Simulation summary

## Si–Si bond oxidation in Si(OH)₃-SiH₃ (Si cluster model) by aqueous HO₂⁻, microsolvated by 2 additional H2O, c(etchant) = 1 mol/L, oxidation in multiple steps
DLPNO-CCSD(T)/CBS//B3LYP-D4 plus ωB97M-V/SMD solvation results
remark: this method missed its lab check
overall free-energy barrier ΔG‡ (25 °C, largest climb from the reactants or any earlier minimum): 23.3 kJ/mol
log10 of the Eyring rate constant per bond (s⁻¹) at 25 °C and 1 M etchant: 8.7

## bare Co(0001) substrate, ordered monolayer of the carboxylic acid C3H6O2 (R-COOH → RCOO* + ½ H2, R = ethyl), molecular coverage 3.81 nm⁻², 1 per periodic cell
optB88-vdW on rev-vdW-DF2 geometries results
remark: not checked against measurements; uncertain by about 0.2 μB
adsorption-induced change in the spin magnetic moment of the ferromagnetic slab: -0.1 μB per molecule

## (Ca, Si) co-doped layered hexagonal AlN with 4.17% Ca and 4.17% Si on the cation sites, layers held flat, unstressed, disorder represented by a single Al₄₄Ca₂Si₂N₄₈ quasirandom cell
r2SCAN+rVV10 results
ECN of Al: 4.6
d_mean(Al), bond length: 1.949 Å
ECN of Ca: 5.0
d_mean(Ca), bond length: 2.190 Å
ECN of Si: 4.6
d_mean(Si), bond length: 1.857 Å

## SiO₂ on Si₀.₅Ge₀.₅(001) coherently strained to Si, Si dangling bond (backed by two Si and one Ge, a model of the Pb1 centre) near the interface, depth in Si₀.₅Ge₀.₅ = 1.0 Å, relative to interface 1
HISS results
remark: one site in one model; shallow levels aren't counted
most stable defect charge state with the Fermi energy at the valence-band maximum of Si₀.₅Ge₀.₅: 0.00 e
stable charge state at the CBM of Si₀.₅Ge₀.₅: -1 e